Simulation summary

compound; symmetry; method; B0 [GPa]
AlZn2Pt3; P4/mmm; PET-OMat-S (machine-learned potential); 171